According to HISS, the (110) surface of Y2PtIn (P4/mmm) (12.5 Å film) has a work function of 3.44 eV. At the EAM (force field) level, Pt3Pd7 (#12) shows a shear modulus (Hill average) of 61.77 GPa, a Young's modulus (Hill average) of 171.0 GPa, a Poisson's ratio (Hill average) of 0.385, a longitudinal speed of sound in a polycrystal of 4.671 km/s, a transverse speed of sound in a polycrystal of 2.024 km/s and an elastic Debye temperature of 278.2 K.